compound	system	method	remark	result
rock salt AlN with Ga on 4.17% of the cation sites and Gd on 4.17% of the cation sites	stress-free, one quasi-random Al44Ga2Gd2N48 cell	DFT (PBEsol)	not checked against measurements	a 4.109 Å
cubic rocksalt (B1) ZnO with lithium and boron substituting 4.17% and 4.17% of the cations, respectively	stress-free, one quasi-random Zn44Li2B2O48 cell	DFT (PBEsol)	not checked against measurements	a 4.265 Å
polar orthorhombic (Pca21) Hf0.75Zr0.25O2 with Ge on 6.25% of the cation sites	stress-free, one quasi-random Hf23Zr7Ge2O64 cell	DFT (PBEsol)	not checked against measurements	a 5.261 Å; lattice parameter b 5.006 Å; lattice constant c 5.038 Å
(Nd, Al) co-substituted perovskite BaTiO3 (4 Nd on Ba sites and 4 Al on Ti sites per 8 formula units)	one quasi-random cell, stress-free, space group Cc, pseudocubic axes a ≤ b ≤ c	r2SCAN+rVV10	not checked against measurements	lattice constant a 3.868 Å; b 3.868 Å; lattice parameter c 3.881 Å; cell volume per formula unit 58.05 Å3; average bond angle at the anions bridging octahedra 171.5 deg; largest departure of a unit-cell angle from 90° 0.1 deg